Computed values

With DFT-r2SCAN, we obtain for Si substituting for As in InAl3AsPSb2 in Pmm2 (1 in 4) a cell parameter a of 4.236 angstrom, a unit cell dimension b of 8.382 angstrom, a lattice constant c of 6.005 angstrom, a doped-site bond distance d_avg, averaged over the 4 nearest neighbours of 2.477 angstrom and a volume change per atom of -0.016 %.
With HSEsol, we obtain for a two-dimensional (2D) nanosheet of gold(I) iodide in P4_2/ncm (2 layers) a theoretical electronic band gap of 2.38 eV.
With DFT-PBEsol, we obtain for the (110) surface of In2Si2O7 in C2/m (5.2 Å film) a surface energy γ of 0.98 J/m².
Calculations on a (10-10) film of BP (about 8 Å thick, with Ga for the outermost B) with DFT-PBE yield an electron work function of 4.42 eV.
With DFT-r2SCAN, we obtain for the (110) ZrTi2CN2 surface in I4mm (6.5 Å film) a surface energy γ of 1.51 J/m².
Calculations on ordered Al0.5Ga0.5N in P3m1 with DFT-PBE yield a cell parameter a of 3.172 angstrom, a lattice constant c of 5.143 angstrom, a ρ of 4.623 g/cc, a mean nearest-neighbour distance of 1.922 angstrom and a shortest interatomic distance d_min of 1.908 angstrom.
With DFT (LDA), we obtain for fluorite-type platinum dialuminide in Fm-3m a near-Fermi-level density of states (DOS, window half-width ≈ 0.2 eV) of 0.398 states/eV per atom and an avg. Fermi velocity v_F of 9.840 10⁵ m/s.
With DFT-PBE, we obtain for a two-dimensional (2D) nanosheet of 3R-tantalum carbosulfide (1 layer) a near-Fermi-level density of states (DOS, window half-width ≈ 0.2 eV) of 0.263 states/eV per atom.
With DFT-PBE, we obtain for a neutral Hf vacancy (VHf) in Hf2NP in R-3m (28-atom cell) a near-Fermi-level density of states (DOS, window half-width ≈ 0.4 eV) of 0.282 states/eV per atom.
Calculations on the (010) surface of CoAgCu3 in Imm2 (5.5 Å film) with PET-OMat-S (machine-learned potential) yield a surface energy γ of 1.51 J/m².
Calculations on Ge-site P (PGe) (site 5 of 7) in ordered Ge0.875Si0.125 in P3m1 (1 in 28) with DFT-PBE yield a cell parameter a of 4.056 angstrom, a lattice constant c of 13.19 angstrom, a doped-site bond distance d_avg, averaged over the 4 nearest neighbours of 2.473 angstrom and a volume change per atom of 0.113 %.
Calculations on the (100) CoTiSi surface in Pnma (12.2 Å film) with DFT-r2SCAN (remark: doubtful: it includes the strain energy of another functional's geometry) yield a surface energy γ of 2.80 J/m².